Crystal	Symmetry	System	Method	Remark	Result
TiMoMn4	F-43m	neutral Mn-on-Ti antisite, 24-atom cell, from the pure elements	PET-OMat-S (machine-learned potential)	-	formation energy E_f 0.70 eV
ScInSe2	R3m	-	DFT-HSE06	-	calculated band gap E_g 0.52 eV
chalcopyrite MgGeAs2	-	gold replacing magnesium (Au_Mg), 1 in 8	BLYP+D3	doubtful: it includes the strain energy of another functional's geometry	substitution energy E_sub 2.34 eV
CuPt-ordered InP0.5As0.5	-	gallium replacing indium (Ga_In) (next to 3 As and 1 P), 1 in 14	MS2	doubtful: it includes the strain energy of another functional's geometry	substitution energy E_sub -0.28 eV
tetragonal BaO2	-	(100) surface plane, 9.4 Å film	DFT-HSE06	-	valence band maximum below the vacuum level 4.05 eV
Al2GeO5	Cmcm	-	DFT-PBEsol	-	electron band mass 0.43 mₑ
Sc2In2S	R-3m	(11-20) surface plane, 7.0 Å film	DFT-HSE06	-	workfunction 3.31 eV
ordered Hf0.5Ti0.5SSe	Pm	-	DFT-PBEsol	-	electronic density of states near the Fermi level (within about 0.2 eV) 0.111 states/eV per atom
LaLu2AlO6	Pmn21	-	r²SCAN+D3(BJ)	-	volume per atom 13.0 Å^3/atom
Ba2VN3	Cmce	-	RS-DDH	-	calculated maximum gap around the Fermi energy 2.581 eV; calculated highest occupied to lowest unoccupied eigenvalue gap 2.581 eV
RbBaBr3	Pmmn	-	DFT-r2SCAN	-	E_f -2.40 eV atom⁻¹
Mg6Ir2Ag	P-3m1	aluminum replacing magnesium (Al_Mg) (next to 4 Ir and 10 Mg), 1 in 24	DFT-r2SCAN	-	length of lattice vector a 4.552 Å; length of lattice vector c 8.486 Å; doped-site bond distance d_avg, averaged over the 14 nearest neighbours 2.981 Å; volume change per atom -0.310 %
VCo3	Pm-3m	niobium replacing vanadium (Nb_V), 1 in 8	DFT-PBEsol	-	electronic density of states near the Fermi level (within about 0.4 eV) 1.017 states/eV per atom
Ta9As2Te16	P1	close pair	rev-vdW-DF2	-	electronic density of states near the Fermi level (within about 0.4 eV) 0.418 states/eV per atom
La6InGe2	P-62m	-	DFT-r2SCAN	-	volume per atom 31.0 Å^3/atom
Ga3N2P	I-4m2	-	DFT-r2SCAN	-	length of lattice vector a 3.432 Å; length of lattice vector c 14.26 Å
Ta3Mo4	I4/mmm	(101) surface plane, 9.5 Å film	optB88-vdW	-	calculated band gap E_g 0.00 eV
Y3Mn4Sn4	Immm	-	PBEsol+DMFT	-	largest long-lived d-shell local moment in the paramagnetic state 3.581 Bohr magnetons; maximum equal-time d-shell moment 3.708 Bohr magnetons
ordered InTe0.5S0.5	Pmn21	neutral sulfur on the indium site (S_In) (next to 1 In, 1 S and 2 Te), 32-atom cell	DFT-HSE06	-	calculated maximum gap around the Fermi energy 0.655 eV; calculated highest occupied to lowest unoccupied eigenvalue gap 0.000 eV
Cr23C6	Fm-3m	-	optB88-vdW	-	electronic density of states near the Fermi level (within about 0.4 eV) 0.841 states/eV per atom
Mg3V2O8	Cmce	antimony replacing magnesium (Sb_Mg) (site 2 of 2), 1 in 6	DFT-r2SCAN	-	total spin moment per cell 1 Bohr magnetons; largest single-site spin moment (m_max) 0.420 Bohr magnetons
SrGe2As2	-	ultrathin sheet	DFT-r2SCAN	-	calculated maximum gap around the Fermi energy 0.906 eV; calculated highest occupied to lowest unoccupied eigenvalue gap 0.906 eV
Pt5Ag3	Amm2	-	PET-OMAD-S (machine-learned potential)	-	volume per atom 15.5 Å^3/atom
Ba6PN2	C2/m	-	DFT-r2SCAN	-	electronic density of states near the Fermi level (within about 0.2 eV) 0.495 states/eV per atom
Ni2Sn3	P63/mmc	neutral tin-site vacancy (V_Sn) (10-fold site), 30-atom cell	DFT-r2SCAN	-	mean outward relaxation of the nearest neighbours around the defect -0.060 Å; max. displacement of host atoms 0.232 Å
Sc3In3Sb2Te4	P-1	-	DFT-PBEsol	-	electronic density of states near the Fermi level (within about 0.4 eV) 0.350 states/eV per atom
Zr3O	P6322	chlorine replacing oxygen (Cl_O), 1 in 6	vdW-DF2	-	substitution energy E_sub 4.90 eV
MoTlOCl4	-	nitrogen replacing oxygen (N_O) in a sheet, 1 in 4	DFT-PBEsol	-	valence band maximum below the vacuum level 6.00 eV
K2HfH4F2	Amm2	-	DFT-PBEsol	-	E_f -1.39 eV atom⁻¹
Eu2RuH6	Fm-3m	(110) surface, 10.4 Å film	DFT-r2SCAN	-	workfunction 2.66 eV
Au6GeBi2	P-3m1	(0001) surface, 12.3 Å film	DFT-HSE06	-	calculated band gap E_g 0.00 eV
W2Cr2CN3	P-6m2	neutral interstitial carbon (C_i), 32-atom cell	AM05	-	electronic density of states near the Fermi level (within about 0.4 eV) 0.580 states/eV per atom